Calculated properties

compound; symmetry; case; functional; remark; result
amorphous HfO2 between TiN(001) electrodes with 5.2 more O per nm²; -; "Ti atom (bonded to 2 O at 1.85 to 2.20 Å and 4 N at 2.07 to 2.15 Å; bonded to the added O; in the electrode's outer plane) at O on N's site (in the electrode's outer plane) in a stack"; LAK ΔSCF on r2SCAN geometries; "atoms' shifts narrowly missed their lab check; one small model of the interface; the stack has a lower, rebuilt form"; core-level Ti 2p binding-energy shift (relative to the same atom without the defect) 0.02 eV
anatase TiO2; I41/amd; Sc on Ti's site, charge -1, atom: Ti with 6 O at 1.91 to 2.01 Å, 3.1 Å from the defect; HSE06 ΔSCF on r2SCAN geometries; such values missed their lab check, which had only other elements; core-level Ti 2p binding-energy shift (relative to the perfect crystal) -0.16 eV